Relaxed structures from a DFT study of Si on Sb's site at the Al core of the 30° Shockley partial in AlSb (F-43m)

They can include metastable forms and reference structures, such as a clean host or a free molecule. Learned potentials proposed many of the starting structures, and made any amorphous part.

The defect in the perfect supercell (Al288Sb287Si, charge -1), relaxed in r2SCAN:
576
Lattice="22.7057 -21.4071 0 22.7057 21.4071 0 0 0 17.4789" pbc="T T T"
Sb 22.704 -18.732 -0.001
Al 25.227 -17.837 0
Sb 17.659 -15.164 0
Sb 25.231 -15.162 0
Al 20.182 -14.271 0
Al 27.755 -14.265 -0.001
Sb 12.614 -11.595 0
Sb 20.184 -11.595 0
Sb 27.76 -11.592 0
Al 15.137 -10.702 0
Al 22.709 -10.703 0
Sb 15.138 -8.026 0
Sb 22.711 -8.027 0
Al 10.09 -7.134 0
Al 17.662 -7.134 0
Al 25.238 -7.139 -0.001
Sb 10.091 -4.457 0
Sb 17.661 -4.457 0
Sb 25.236 -4.462 0
Al 5.042 -3.565 0
Al 12.614 -3.564 0
Al 20.186 -3.568 0
Sb 5.044 -0.889 0
Sb 12.614 -0.888 0
Sb 20.185 -0.891 0
Sb 27.756 -0.898 -0.001
Sb 42.884 -0.895 -0.001
Al 7.567 0.006 0
Al 15.137 0.007 0
Al 22.709 -0.001 -0.001
Al 45.405 -0.001 -0.001
Sb 7.569 2.681 -0.001
Sb 15.136 2.682 -0.001
Sb 22.707 2.675 -0.001
Sb 30.276 2.67 -0.001
Sb 37.842 2.671 -0.001
Al 10.091 3.581 -0.001
Al 17.659 3.573 0
Al 25.231 3.565 -0.001
Al 32.798 3.564 -0.001
Al 40.362 3.566 -0.001
Sb 17.657 6.248 -0.002
Sb 25.229 6.242 -0.001
Sb 32.797 6.242 0
Al 20.18 7.138 0
Al 27.752 7.133 -0.001
Al 35.32 7.135 0
Sb 27.751 9.81 -0.001
Al 15.118 10.717 0.002
Al 22.7 10.703 -0.001
Al 30.273 10.703 0
Sb 22.7 13.379 -0.001
Sb 30.273 13.38 0
Al 25.223 14.271 0
Sb 25.226 16.948 0
Al 20.171 17.834 -0.002
Sb 34.045 -8.019 2.142
Al 21.442 -17.839 2.184
Sb 21.445 -15.163 2.185
Sb 29.016 -15.158 2.184
Al 16.398 -14.271 2.185
Al 23.969 -14.269 2.184
Sb 16.399 -11.595 2.185
Sb 23.971 -11.594 2.185
Sb 31.544 -11.586 2.176
Al 11.352 -10.703 2.185
Al 18.922 -10.703 2.185
Al 26.497 -10.702 2.182
Sb 11.352 -8.026 2.185
Sb 18.924 -8.026 2.185
Sb 26.507 -8.027 2.181
Al 36.572 -7.154 2.17
Al 13.876 -7.133 2.185
Al 21.449 -7.136 2.185
Al 29.042 -7.145 2.163
Sb 6.306 -4.458 2.185
Sb 13.876 -4.457 2.185
Sb 21.448 -4.46 2.185
Sb 29.022 -4.467 2.182
Sb 36.575 -4.47 2.175
Al 8.828 -3.564 2.185
Al 16.4 -3.564 2.185
Al 23.974 -3.571 2.184
Al 31.554 -3.594 2.162
Al 39.093 -3.576 2.18
Sb 1.258 -0.892 2.184
Sb 8.829 -0.888 2.185
Sb 16.399 -0.889 2.185
Sb 23.971 -0.894 2.184
Sb 31.541 -0.911 2.179
Sb 39.101 -0.897 2.183
Al 3.781 0.002 2.185
Al 11.352 0.007 2.185
Al 18.924 0.002 2.184
Al 26.496 -0.005 2.183
Al 34.059 -0.009 2.18
Al 41.621 -0.003 2.184
Sb 3.784 2.678 2.185
Sb 11.352 2.682 2.183
Sb 18.922 2.678 2.184
Sb 26.492 2.672 2.184
Sb 34.058 2.67 2.184
Sb 41.625 2.674 2.184
Al 6.307 3.574 2.184
Al 13.874 3.582 2.182
Al 21.445 3.568 2.184
Al 29.016 3.563 2.184
Al 36.58 3.564 2.183
Sb 21.444 6.244 2.184
Sb 29.014 6.241 2.184
Sb 36.581 6.242 2.184
Sb 13.87 6.257 2.177
Al 8.834 7.149 2.182
Al 16.395 7.143 2.184
Al 23.967 7.135 2.184
Al 31.536 7.134 2.184
Sb 16.394 9.816 2.18
Sb 23.965 9.811 2.184
Sb 31.535 9.811 2.185
Al 11.367 10.718 2.171
Al 18.914 10.705 2.183
Al 26.488 10.702 2.184
Sb 18.907 13.38 2.175
Sb 26.488 13.379 2.184
Al 21.43 14.269 2.182
Al 29.01 14.273 2.185
Sb 21.439 16.946 2.183
Al 23.961 17.838 2.184
Al 32.811 -7.146 4.346
Sb 22.704 -18.731 4.369
Al 25.227 -17.837 4.37
Sb 17.66 -15.164 4.37
Sb 25.23 -15.162 4.37
Al 20.183 -14.271 4.37
Al 27.754 -14.267 4.369
Sb 12.614 -11.595 4.37
Sb 20.185 -11.594 4.37
Sb 27.757 -11.593 4.369
Al 15.137 -10.702 4.37
Al 22.709 -10.703 4.37
Al 30.285 -10.702 4.363
Sb 15.138 -8.026 4.37
Sb 22.714 -8.027 4.369
Sb 30.281 -8.027 4.366
Al 10.089 -7.133 4.37
Al 17.662 -7.134 4.37
Al 25.242 -7.139 4.365
Sb 10.09 -4.457 4.37
Sb 17.662 -4.457 4.37
Sb 25.235 -4.462 4.369
Sb 32.799 -4.468 4.365
Sb 40.361 -4.462 4.367
Al 5.042 -3.566 4.37
Al 12.614 -3.563 4.37
Al 20.187 -3.568 4.37
Al 27.762 -3.576 4.366
Al 35.322 -3.579 4.362
Sb 5.044 -0.89 4.37
Sb 12.614 -0.887 4.37
Sb 20.185 -0.891 4.37
Sb 27.756 -0.898 4.369
Sb 35.319 -0.899 4.368
Sb 42.885 -0.894 4.369
Al 7.567 0.005 4.37
Al 15.137 0.007 4.369
Al 22.71 -0.002 4.37
Al 30.283 -0.013 4.364
Al 37.84 -0.005 4.368
Sb 7.568 2.68 4.369
Sb 15.135 2.683 4.367
Sb 22.707 2.675 4.37
Sb 30.277 2.667 4.367
Sb 37.842 2.673 4.369
Al 10.091 3.576 4.369
Al 17.66 3.571 4.369
Al 25.231 3.565 4.369
Al 32.798 3.563 4.369
Al 40.363 3.566 4.369
Sb 10.092 6.249 4.368
Sb 17.658 6.246 4.368
Sb 25.229 6.242 4.369
Sb 32.797 6.241 4.369
Al 12.615 7.144 4.369
Al 20.181 7.137 4.369
Al 27.752 7.133 4.369
Al 35.319 7.134 4.369
Sb 12.612 9.817 4.366
Sb 20.18 9.813 4.368
Sb 27.75 9.81 4.369
Al 15.136 10.705 4.368
Al 22.702 10.703 4.369
Al 30.273 10.704 4.369
Sb 15.131 13.38 4.365
Sb 22.699 13.379 4.367
Sb 30.272 13.38 4.37
Al 17.652 14.267 4.367
Al 25.222 14.271 4.368
Sb 25.225 16.947 4.369
Al 20.176 17.836 4.369
Al 22.701 21.407 4.369
Al 21.442 -17.839 6.554
Sb 21.445 -15.163 6.554
Sb 29.015 -15.16 6.555
Al 16.398 -14.272 6.554
Al 23.969 -14.27 6.555
Sb 16.399 -11.595 6.554
Sb 23.971 -11.594 6.555
Sb 31.538 -11.591 6.555
Al 11.352 -10.703 6.554
Al 18.923 -10.702 6.555
Al 26.497 -10.703 6.555
Sb 11.352 -8.026 6.554
Sb 18.926 -8.026 6.555
Sb 26.498 -8.027 6.555
Sb 34.054 -8.025 6.555
Al 13.875 -7.133 6.555
Al 21.453 -7.136 6.555
Al 29.026 -7.141 6.555
Al 36.579 -7.143 6.554
Sb 6.305 -4.458 6.554
Sb 13.876 -4.457 6.555
Sb 21.449 -4.46 6.555
Sb 29.018 -4.464 6.554
Sb 36.578 -4.464 6.554
Al 8.828 -3.564 6.555
Al 16.399 -3.563 6.555
Al 23.975 -3.572 6.555
Al 31.545 -3.579 6.554
Al 39.1 -3.574 6.554
Sb 1.259 -0.892 6.554
Sb 8.829 -0.889 6.555
Sb 16.398 -0.887 6.555
Sb 23.972 -0.895 6.554
Sb 31.538 -0.9 6.554
Sb 39.102 -0.896 6.554
Al 3.781 0.002 6.555
Al 11.352 0.006 6.555
Al 18.923 0.002 6.554
Al 26.497 -0.006 6.554
Al 34.061 -0.008 6.554
Al 41.623 -0.002 6.554
Sb 3.784 2.678 6.555
Sb 11.352 2.681 6.555
Sb 18.921 2.677 6.554
Sb 26.493 2.672 6.554
Sb 34.059 2.671 6.554
Sb 41.625 2.675 6.554
Al 6.307 3.573 6.555
Al 13.876 3.574 6.555
Al 21.445 3.568 6.554
Al 29.018 3.56 6.553
Al 36.581 3.565 6.554
Sb 13.874 6.248 6.555
Sb 21.443 6.244 6.554
Sb 29.014 6.238 6.553
Sb 36.581 6.242 6.554
Al 8.834 7.142 6.555
Al 16.398 7.139 6.554
Al 23.966 7.135 6.554
Al 31.536 7.134 6.554
Sb 16.397 9.813 6.555
Sb 23.965 9.811 6.554
Sb 31.535 9.811 6.554
Al 11.358 10.707 6.555
Al 18.918 10.703 6.554
Al 26.488 10.703 6.554
Sb 18.917 13.379 6.554
Sb 26.485 13.379 6.554
Al 21.439 14.269 6.554
Al 29.008 14.273 6.555
Sb 21.44 16.946 6.554
Al 23.962 17.839 6.554
Sb 22.704 -18.731 8.74
Al 25.228 -17.837 8.74
Sb 17.66 -15.163 8.739
Sb 25.23 -15.161 8.74
Al 20.183 -14.271 8.74
Al 27.754 -14.267 8.742
Sb 12.614 -11.596 8.739
Sb 20.185 -11.594 8.739
Sb 27.757 -11.592 8.741
Al 15.137 -10.703 8.739
Al 22.71 -10.703 8.74
Al 30.285 -10.702 8.747
Sb 15.138 -8.026 8.739
Sb 22.714 -8.027 8.741
Sb 30.282 -8.027 8.744
Al 10.089 -7.133 8.739
Al 17.662 -7.134 8.739
Al 25.243 -7.139 8.745
Sb 10.09 -4.457 8.74
Sb 17.662 -4.457 8.74
Sb 25.235 -4.462 8.741
Sb 32.799 -4.468 8.743
Sb 40.361 -4.462 8.741
Al 5.042 -3.566 8.74
Al 12.614 -3.563 8.74
Al 20.187 -3.568 8.74
Al 27.762 -3.576 8.744
Al 35.322 -3.579 8.745
Sb 5.044 -0.89 8.74
Sb 12.614 -0.888 8.74
Sb 20.185 -0.891 8.739
Sb 27.756 -0.898 8.74
Sb 35.319 -0.899 8.74
Sb 42.885 -0.894 8.74
Al -0.004 0 8.74
Al 7.567 0.005 8.74
Al 15.137 0.008 8.74
Al 22.71 -0.002 8.739
Al 30.283 -0.013 8.744
Al 37.84 -0.005 8.74
Sb 7.568 2.68 8.74
Sb 15.135 2.683 8.743
Sb 22.707 2.675 8.739
Sb 30.277 2.667 8.74
Sb 37.842 2.673 8.739
Al 10.092 3.576 8.741
Al 17.66 3.571 8.74
Al 25.231 3.565 8.739
Al 32.798 3.563 8.739
Al 40.364 3.567 8.74
Sb 10.092 6.25 8.742
Sb 17.658 6.246 8.741
Sb 25.229 6.242 8.739
Sb 32.797 6.241 8.739
Al 12.615 7.145 8.742
Al 20.181 7.137 8.739
Al 27.752 7.133 8.738
Al 35.32 7.134 8.739
Sb 12.612 9.818 8.744
Sb 20.181 9.812 8.74
Sb 27.75 9.81 8.739
Al 15.136 10.705 8.741
Al 22.702 10.704 8.739
Al 30.273 10.704 8.739
Sb 15.131 13.38 8.743
Sb 22.699 13.38 8.742
Sb 30.272 13.38 8.739
Al 17.652 14.267 8.74
Al 25.222 14.271 8.74
Sb 25.225 16.947 8.74
Al 20.176 17.836 8.74
Al 32.811 -7.146 8.763
Al 21.442 -17.839 10.925
Sb 21.445 -15.162 10.924
Sb 29.016 -15.158 10.926
Al 16.398 -14.272 10.924
Al 23.969 -14.269 10.926
Sb 16.398 -11.595 10.924
Sb 23.971 -11.593 10.925
Sb 31.543 -11.586 10.934
Al 11.352 -10.703 10.924
Al 18.922 -10.702 10.924
Al 26.497 -10.702 10.928
Sb 11.352 -8.026 10.924
Sb 18.924 -8.026 10.924
Sb 26.509 -8.027 10.93
Al 36.572 -7.153 10.939
Al 13.876 -7.133 10.924
Al 21.449 -7.136 10.925
Al 29.043 -7.145 10.947
Sb 6.306 -4.458 10.925
Sb 13.876 -4.457 10.924
Sb 21.448 -4.46 10.925
Sb 29.023 -4.467 10.928
Sb 36.575 -4.47 10.933
Al 8.828 -3.564 10.925
Al 16.4 -3.564 10.925
Al 23.974 -3.571 10.926
Al 31.555 -3.594 10.947
Al 39.093 -3.576 10.927
Sb 1.258 -0.892 10.925
Sb 8.829 -0.888 10.925
Sb 16.399 -0.888 10.925
Sb 23.971 -0.894 10.924
Sb 31.541 -0.911 10.928
Sb 39.101 -0.897 10.925
Al 3.781 0.003 10.925
Al 11.352 0.007 10.925
Al 18.923 0.002 10.924
Al 26.496 -0.006 10.925
Al 34.059 -0.009 10.927
Al 41.621 -0.003 10.925
Sb 3.784 2.678 10.925
Sb 11.353 2.682 10.926
Sb 18.922 2.678 10.925
Sb 26.492 2.672 10.924
Sb 34.058 2.67 10.924
Sb 41.625 2.674 10.925
Al 6.308 3.575 10.926
Al 13.874 3.582 10.928
Al 21.445 3.568 10.924
Al 29.016 3.563 10.923
Al 36.58 3.564 10.925
Sb 21.444 6.244 10.924
Sb 29.013 6.241 10.923
Sb 36.581 6.242 10.924
Sb 13.87 6.258 10.934
Al 8.834 7.149 10.928
Al 16.395 7.143 10.925
Al 23.967 7.135 10.924
Al 31.536 7.134 10.924
Sb 16.394 9.816 10.929
Sb 23.965 9.811 10.925
Sb 31.535 9.811 10.924
Al 11.366 10.719 10.939
Al 18.914 10.705 10.924
Al 26.488 10.702 10.924
Sb 18.907 13.38 10.932
Sb 26.487 13.379 10.924
Al 21.43 14.269 10.927
Al 29.01 14.273 10.925
Sb 21.439 16.946 10.926
Al 23.961 17.838 10.925
Sb 34.045 -8.018 10.969
Sb 22.704 -18.731 13.109
Al 25.227 -17.837 13.11
Sb 17.659 -15.164 13.109
Sb 25.231 -15.161 13.11
Al 20.182 -14.271 13.109
Al 27.755 -14.265 13.112
Sb 12.614 -11.595 13.109
Sb 20.184 -11.594 13.109
Sb 27.76 -11.591 13.111
Al 15.137 -10.702 13.109
Al 22.709 -10.703 13.11
Al 30.285 -10.69 13.127
Sb 15.138 -8.026 13.109
Sb 22.711 -8.027 13.109
Sb 30.325 -8.019 13.122
Al 10.09 -7.133 13.109
Al 17.662 -7.134 13.109
Al 25.239 -7.14 13.111
Sb 10.091 -4.457 13.109
Sb 17.661 -4.457 13.109
Sb 25.236 -4.462 13.11
Sb 32.806 -4.513 13.121
Sb 40.358 -4.466 13.111
Al 5.042 -3.565 13.109
Al 12.614 -3.563 13.109
Al 20.186 -3.567 13.109
Al 27.764 -3.577 13.114
Al 35.311 -3.584 13.127
Sb 5.045 -0.889 13.11
Sb 12.614 -0.888 13.11
Sb 20.185 -0.891 13.109
Sb 27.756 -0.898 13.109
Sb 35.319 -0.903 13.11
Sb 42.884 -0.895 13.11
Al 7.567 0.007 13.11
Al 15.137 0.007 13.109
Al 22.71 -0.001 13.109
Al 30.282 -0.009 13.11
Al 37.837 -0.007 13.111
Al 45.406 -0.001 13.11
Sb 7.569 2.682 13.111
Sb 15.136 2.682 13.111
Sb 22.707 2.675 13.109
Sb 30.276 2.67 13.108
Sb 37.841 2.671 13.109
Al 10.092 3.58 13.111
Al 17.659 3.573 13.109
Al 25.231 3.565 13.109
Al 32.798 3.564 13.109
Al 40.362 3.566 13.109
Sb 17.657 6.248 13.11
Sb 25.229 6.242 13.109
Sb 32.797 6.241 13.108
Sb 10.094 6.253 13.113
Al 20.18 7.138 13.109
Al 27.752 7.133 13.109
Al 35.319 7.135 13.109
Al 12.61 7.171 13.118
Sb 12.594 9.841 13.145
Sb 20.178 9.813 13.11
Sb 27.751 9.81 13.109
Al 15.117 10.717 13.107
Al 22.7 10.703 13.109
Al 30.273 10.703 13.109
Sb 15.103 13.388 13.143
Sb 22.7 13.38 13.11
Sb 30.273 13.38 13.109
Al 17.625 14.264 13.116
Al 25.223 14.271 13.109
Sb 25.226 16.948 13.109
Al 20.171 17.835 13.11
Al 32.904 -7.213 13.289
Al 21.439 -17.841 15.294
Sb 21.443 -15.164 15.294
Sb 29.024 -15.15 15.295
Al 16.398 -14.271 15.294
Al 23.967 -14.27 15.294
Sb 16.399 -11.594 15.294
Sb 23.97 -11.595 15.294
Sb 31.578 -11.566 15.295
Al 11.352 -10.703 15.294
Al 18.922 -10.702 15.294
Al 26.496 -10.703 15.295
Al 34.06 -10.486 15.294
Sb 11.352 -8.026 15.294
Sb 18.924 -8.026 15.294
Sb 26.5 -8.028 15.294
Si 34.062 -8.03 15.295
Al 29.035 -7.153 15.295
Al 36.377 -7.212 15.293
Al 13.876 -7.133 15.294
Al 21.45 -7.136 15.294
Sb 6.306 -4.458 15.294
Sb 13.876 -4.457 15.294
Sb 21.448 -4.46 15.294
Sb 29.027 -4.47 15.294
Sb 36.568 -4.511 15.293
Al 8.828 -3.564 15.294
Al 16.399 -3.564 15.294
Al 23.974 -3.571 15.294
Al 31.56 -3.585 15.294
Al 39.075 -3.591 15.293
Sb 1.26 -0.891 15.294
Sb 8.829 -0.888 15.294
Sb 16.399 -0.888 15.294
Sb 23.971 -0.894 15.294
Sb 31.539 -0.904 15.293
Sb 39.096 -0.908 15.293
Al 3.782 0.005 15.294
Al 11.352 0.007 15.294
Al 18.923 0.003 15.294
Al 26.496 -0.005 15.294
Al 34.059 -0.007 15.294
Al 41.616 -0.008 15.294
Sb 3.787 2.681 15.294
Sb 11.353 2.682 15.294
Sb 18.921 2.678 15.294
Sb 26.492 2.672 15.293
Sb 34.059 2.672 15.293
Sb 41.623 2.671 15.294
Al 6.31 3.581 15.294
Al 13.874 3.581 15.295
Al 21.445 3.569 15.294
Al 29.016 3.563 15.293
Al 36.58 3.565 15.293
Sb 21.443 6.244 15.294
Sb 29.014 6.24 15.293
Sb 36.581 6.243 15.293
Sb 13.872 6.254 15.295
Al 16.393 7.148 15.294
Al 23.966 7.135 15.294
Al 31.536 7.134 15.293
Al 8.841 7.171 15.294
Sb 16.387 9.82 15.294
Sb 23.965 9.811 15.294
Sb 31.535 9.811 15.294
Al 18.909 10.704 15.293
Al 26.487 10.703 15.294
Sb 18.912 13.38 15.293
Sb 26.487 13.379 15.294
Al 21.432 14.269 15.294
Al 29.01 14.273 15.294
Sb 21.44 16.946 15.293
Al 23.961 17.839 15.294
Al 32.904 -7.213 17.302
Sb 12.594 9.841 17.444
Sb 15.103 13.388 17.444
Al 30.285 -10.69 17.462
Sb 30.325 -8.019 17.468
Sb 32.806 -4.513 17.467
Sb 40.357 -4.466 17.475
Al 27.764 -3.577 17.474
Al 35.31 -3.585 17.461
Sb 35.319 -0.903 17.477
Al 30.281 -0.009 17.476
Al 37.837 -0.007 17.476
Sb 10.094 6.253 17.476
Al 12.61 7.172 17.471
Sb 20.178 9.813 17.477
Al 17.625 14.264 17.469
